DFT results

| formula | symmetry | theory | result |
|---|---|---|---|
| Li4Mg4Bi3As | P-43m | PET-OMAD-S (machine-learned potential) | shear modulus (Hill average) 24.02 GPa; Young's modulus (Hill average) 58.66 GPa; highest zone-centre vibration of the computed cell 340.3 cm⁻¹; energy of mixing from LiMgAs and LiMgBi in the F-43m structure 16.78 meV/atom; Poisson's ratio (Hill average) 0.221; longitudinal speed of sound in a polycrystal 3.749 km/s |
| Ga5P2As3 | Imm2 | PET-OMAD-S+D3(BJ) (machine-learned potential) | shear modulus (Hill average) 41.13 GPa; Young's modulus (Hill average) 104.4 GPa; highest zone-centre vibration of the computed cell 373.7 cm⁻¹; Poisson's ratio (Hill average) 0.269; Vickers hardness (empirical estimate) 6.211 GPa; longitudinal speed of sound in a polycrystal 5.085 km/s |
| Sn3PtS8 | R-3m | MACE-MPA-0+D3(BJ) (machine-learned potential) | shear modulus (Hill average) 24.10 GPa; Young's modulus (Hill average) 61.11 GPa; elastic constant C11 146.5 GPa; elastic constant C12 43.97 GPa; elastic constant C13 16.25 GPa; elastic constant C33 38.88 GPa |
| Ba2AuSb | Fm-3m | DFT-PBEsol | shear modulus (Hill average) 18.81 GPa; Young's modulus (Hill average) 48.20 GPa; Poisson's ratio (Hill average) 0.282; longitudinal speed of sound in a polycrystal 2.892 km/s; transverse speed of sound in a polycrystal 1.594 km/s; elastic Debye temperature 164.4 K |